CaO3W [Imma] | r2SCAN | volume 12 Å^3/atom
Ca2O10Sb2U [C2/m] | PBEsol | volume 14 Å^3/atom
C3SiTa3Zr [R3m] | MACE-MPA-0 (machine-learned potential) | volume 13 Å^3/atom
HfSe4Sn [P-3m1], (0001) in-plane biaxial strain of +1% | optB88-vdW | volume 27 Å^3/atom